Calculated properties

Task: estimate the RPBE result for Heusler AlZrNi2 (remark: not checked against measurements; the lattice has imaginary phonons at 295 K in one or more functionals).
Answer: product of bulk resistivity and electron mean free path, ρ₀λ, for constant mean free path 9.73 ×10⁻¹⁶ Ω m²

Task: estimate the PBE0-D3(BJ)/SMD//B3LYP-D4 result for the aqueous-phase reaction between HCl and Ge(OH)3(OGeF3) forming GeF3Cl and Ge(OH)4 (purely implicit solvation in pure water, undissociated molecules at 1 M) (remark: checked against only a few measurements).
Answer: change in Gibbs energy on reaction at 25 °C -25.4 kJ/mol

Q: What does PBEsol on r²SCAN geometries give for interstitial Zn in amorphous Ta2N (largest-void insertion with ionic relaxation, mean of the per-site values) (remark: the same calculation in r2SCAN missed its lab check; a learned potential made the glass; the glass settled further at some sites; other atoms move most in some hops; single hops understate the barrier to diffusion)?
A: The lowest hopping barrier (single jump) is 2.18 eV and the transition-state solution energy for the easiest hop, relative to bulk zinc is 2.09 eV.

Task: estimate the harmonic transition-state theory on RPBE//rev-vdW-DF2 result for the reaction Mo(CO)6* → Mo(CO)5* + CO* on Si-terminated tetragonal MoSi2(112) (remark: the reactant is unbound in this method, so this means little).
Answer: log10 of the forward rate constant in s⁻¹ at 200 °C 3.6, log10 of the forward rate constant in s⁻¹ at 300 °C 5.1 and log10 of the forward rate constant in s⁻¹ at 400 °C 6.2

Task: estimate the LAK + Landauer transport result for O at the Σ3 (111)[1-10] symmetric tilt grain boundary (coherent twin) in fcc Cu (interstitial, 1.51 solute atoms per nm²) (remark: the same calculation in r2SCAN missed its lab check on pure metals' clean boundaries; may not be converged).
Answer: Δγ_GB (specific resistance change from the clean GB) 0.177 fΩ m², ASR (area-specific resistance) 0.204 fΩ m², 1 − T̄ (T̄ = mean electron transmission probability) 18.5 % and area-normalized Landauer conductance 0.9084 ×10¹⁵ S/m²

Task: estimate the CCSD(T)//ωB97X-D3(BJ) result for the gas-phase dissociative ionization e⁻ + SiH3CH2SiH2Me → CH3SiH2CH2SiH2⁺ (rearranged) + H + 2 e⁻ (parent molecule: 1,3-disilabutane) (remark: not checked against measurements).
Answer: reaction threshold energy from thermochemistry at 0 K 10.22 eV

Q: What does B3LYP-D4/C-PCM give for the first transition state in the aqueous cleavage of the Ge-H bond of Ge(GeH3)(OH)2-H (a cluster model of germanium) by OH⁻ (3 further explicit waters, etchant at 1 mol/L, associative path; at this point: Ge-O forms)?
A: The Ge–H distance to the leaving group is 1.536 angstrom, the magnitude of the unstable-mode frequency is 96 cm-1, the Ge-O distance (forming bond) is 2.754 angstrom and the ∠(incoming group···central atom–leaving group) is 78 deg.

Q: What does harmonic transition-state theory on optB88-vdW//rev-vdW-DF2 give for dissociation of adsorbed SiHF2 into adsorbed SiHF and an adsorbed F atom on Si-terminated MnP-type RhSi(011) (axes b < a < c) (remark: the same calculation in rev-vdW-DF2 missed its lab check on barriers)?
A: The log10 of the forward rate constant in s⁻¹ at 200 °C is 10.3, the log10 of the forward rate constant in s⁻¹ at 300 °C is 10.8, the log10 of the forward rate constant in s⁻¹ at 400 °C is 11.1 and the log10(k_rev/s⁻¹) at 300 °C, per site at unit coverages is 8.7.

Q: What does HSE give for hafnium on the gallium site (HfGa) in ordered Ga0.125Al0.875N (#8) (ordered alloy) (remark: spin-orbit coupling matters here, and is left out; less sure for a partly filled d or f shell; the host's gap may be too narrow; this method missed its lab check)?
A: The (0/+1) charge transition level above the VBM is 4.82 eV and the (0/+1) charge transition level below the CBM is 0.41 eV.

Task: estimate the PBEsol on r²SCAN geometries result for aluminum on the nitrogen site (Al_{N}) in VN (#187) (rich limits from the elemental reference phases or the onset of spontaneous vacancy formation, neglecting secondary compound phases) (remark: not checked against measurements; a structure wasn't relaxed in its final electronic state).
Answer: dissolution energy of Al from bulk Al (V-rich) 6.91 eV and dissolution energy of Al from bulk Al (N-rich) 9.67 eV

Task: estimate the LAK on r²SCAN geometries result for a Zn atom (bonded to 6 O; 3.46 Å from the defect) at an O vacancy (charge 0; the missing O was bonded to 2 In and 2 Ga; nearest metals In at 1.6 Å, Ga at 2.0 Å, Ga at 2.4 Å, In at 2.6 Å and Zn at 2.9 Å) in am-InGaZnO4 (remark: such values missed their lab check; a learned potential made the glass).
Answer: ⁶⁷Zn quadrupole coupling C_Q (eQV_zz/h) -12.8 MHz

Q: What does LDA give for CaZrO3 with the perovskite structure ((001)-oriented film under -3% biaxial strain, space group P21/m, pseudocubic setting with a ≤ b) (remark: not checked against measurements)?
A: The unit cell parameter a is 3.836 angstrom, the b-axis lattice constant is 3.836 angstrom, the unit-cell dimension c is 4.048 angstrom, the unit-cell volume per formula unit (V/Z) is 59.52 Å3, the average inter-octahedral bond angle at the shared anions is 142.6 deg and the largest departure of a unit-cell angle from 90° is 2.1 deg.

Q: What does ωB97M-V/C-PCM//B3LYP-D4 give for aqueous Ge-Sn scission with F⁻ as the etching species (Ge(OH)3-SnH3 cluster for GeSn) (with 3 extra explicit water molecules and 1 M etchant, via an associative route) (remark: this method missed its lab check)?
A: The ΔG(isolated reactants → IM3) at 25 °C (bond broken and new group on the center in IM3) is 58.7 kJ/mol, the ΔG(TS4) vs. separated reactants (H transfer, 25 °C) is 78.6 kJ/mol and the G(product complex) − G(separated reactants) at 25 °C is 8.4 kJ/mol.

Q: What does r²SCAN give for a Zn atom (bonded to 4 O; 3.95 Å from the defect) at an O vacancy holding two H (charge 0; as two H on metals; the missing O was bonded to 2 Ga and 2 Zn; nearest metals Zn at 1.8 Å, Ga at 2.0 Å, Ga at 2.1 Å, Zn at 2.3 Å and Ga at 3.3 Å) in gallium zinc oxide (amorphous, 5 Ga per 1 Zn) (remark: not checked against measurements; a learned potential made the glass; with the core hole its sign may differ)?
A: The initial-state Zn 1s core-level shift (CLS) from the mean Zn binding energy in the defect-free film is -0.54 eV and the defect-induced initial-state shift in the Zn 1s binding energy of the same atom is -0.05 eV.

Q: What does B2GP-PLYP-D3(BJ)//ωB97X-D3(BJ) give for the gas-phase dissociative ionization e⁻ + Ta(NEt)F3 → TaF3 + NEt⁺ (rearranged) + 2 e⁻ (remark: not checked against measurements)?
A: The reaction threshold energy from thermochemistry at 0 K is 12.93 eV.

Q: What does harmonic transition-state theory on optB88-vdW//rev-vdW-DF2 give for the elementary step CH3O* → CH3* + O* at the Al/Sc-terminated (111) surface of Al3Sc (remark: the same calculation in rev-vdW-DF2 missed its lab check on barriers)?
A: The log10 of the forward rate constant in s⁻¹ at 200 °C is 4.9, the log10 of the forward rate constant in s⁻¹ at 300 °C is 6.5, the log10 of the forward rate constant in s⁻¹ at 400 °C is 7.7 and the log10(k_rev/s⁻¹) at 300 °C, per site at unit coverages is -6.2.

Task: estimate the optB88-vdW//rev-vdW-DF2 result for the reaction 5/9 Al3Sc(s) + AlH(CH3)2(g) → 2/3 Al4C3(s) + 5/9 ScH2(s) + 53/18 H2(g) (remark: this method missed its lab check, putting depositions too far uphill).
Answer: reaction energy (electronic) -1.01 eV, reaction Gibbs energy at 200 °C with all gaseous species at partial pressures of 1 bar -2.03 eV, reaction Gibbs energy at 300 °C with all gaseous species at partial pressures of 1 bar -2.14 eV and reaction Gibbs energy at 400 °C with all gaseous species at partial pressures of 1 bar -2.25 eV

Task: estimate the PBEsol + Boltzmann transport with a constant mean free path result for YMgCu4 (F-43m) (r2SCAN structure) (remark: the same calculation in r2SCAN missed its lab check).
Answer: Hall carrier concentration n_H at 295 K (from the magnitude of the mean R_H) 7.20 ×10²² cm⁻³ and carrier Hall mobility normalised to a mean free path of 1 nm at 295 K 0.669 cm2/V·s

Q: What does transition-state theory on rev-vdW-DF2//r²SCAN+rVV10 give for the reaction GeH4(g) → GeH3* + H* (dissociative adsorption) at the two atoms of one dimer (bare Si and bare Si) on clean Si(001)-(2×1) surface with a nearby P atom in the nearest equivalent top site without a bond to the reaction site (in-plane supercell area 2.36 nm²) (remark: r2SCAN+rVV10 missed its lab check on barriers)?
A: The decadic logarithm of the rate per available site in 1/s, from the gas phase over the barrier, at 1 Torr and 400 °C is 2.4, the decadic logarithm of the rate per available site in 1/s, from the gas phase over the barrier, at 1 Torr and 600 °C is 2.6, the decadic logarithm of the rate per available site in 1/s, from the gas phase over the barrier, at 1 Torr and 800 °C is 2.7, the decadic logarithm of the rate per available site in 1/s, from the gas phase over the barrier, at 1 Torr and 1000 °C is 2.8, the log10 of the surface reaction rate constant in s⁻¹, starting from the adsorbed state, at 400 °C is 9.7 and the log10 of the surface reaction rate constant in s⁻¹, starting from the adsorbed state, at 600 °C is 10.2.

Q: What does optB88-vdW//r²SCAN+rVV10 give for RuO4 adsorbed on a full inhibitor layer of trimethylamine (bound by NMe3 → C3H8N* + ½ H2; 3.2 per nm²), less one molecule per cell, on bare Ru(0001) (1.57 nm² cell) (remark: not checked against measurements)?
A: The energy change on adsorption of the intact molecule (negative if bound) is -4.29 eV.

Task: estimate the harmonic transition-state theory on optB88-vdW//rev-vdW-DF2 result for the bond-breaking step CH2C(O)CHC(CH2)O* → CH2C(O)CHC(CH)O* + H* on nitrogen-precovered rhodium (111), 4.0 N nm⁻² (slab cell with a surface area of 1.01 nm²) (remark: the same calculation in rev-vdW-DF2 missed its lab check on clean surfaces' barriers).
Answer: log10 of the forward rate constant in s⁻¹ at 200 °C 0.9, log10 of the forward rate constant in s⁻¹ at 300 °C 3.2, log10 of the forward rate constant in s⁻¹ at 400 °C 4.8 and log10(k_rev/s⁻¹) at 300 °C, per site at unit coverages 9.8

Task: estimate the scalar-relativistic CCSD(T) result for an isolated neutral Ca–Bi atom pair (lowest-lying state found, central collision (b = 0), energy in the centre-of-mass frame) (remark: not checked against measurements; lacks spin-orbit coupling, which matters here).
Answer: minimum interatomic separation R_min in a collision at 3 eV 2.164 angstrom, minimum interatomic separation R_min in a collision at 10 eV 1.835 angstrom, minimum interatomic separation R_min in a collision at 30 eV 1.524 angstrom and minimum interatomic separation R_min in a collision at 100 eV 1.192 angstrom

Q: What does DD-RSH-CAM give for W on Zr's site in HfZrO4 (P21) (an ordered alloy) (remark: spin-orbit coupling matters here, and is left out; less sure for a partly filled d or f shell)?
A: The (+1/+2) charge transition level above the VBM is 3.58 eV, the (+1/+2) charge transition level below the CBM is 3.16 eV, the (0/+1) charge transition level above the VBM is 3.91 eV, the (0/+1) charge transition level below the CBM is 2.83 eV, the (-1/0) charge transition level above the VBM is 5.25 eV and the (-1/0) charge transition level below the CBM is 1.49 eV.

Task: estimate the r²SCAN+rVV10 result for a wurtzite-phase Ga0.67Sc0.33N (0001) layer between two grounded N-terminated TiN (111) contacts (single-domain film 8 cation planes thick, atomically sharp contacts, less abundant cation ordered in zigzag chains, rock-salt TiN strained to match the film, interface at the tail of the polarization vector) (remark: not checked against measurements).
Answer: distance along the interface normal from the film's last cations to the 1st electrode layer 2.23 angstrom, buckling of the interfacial electrode plane 0.22 angstrom, total Bader charge in the interface-side half of the electrode slab -1.62 e/nm², Bader atomic charge averaged over the film's outermost N atoms -1.21 e and height of the film's outermost N atom relative to its last cation plane 0.81 angstrom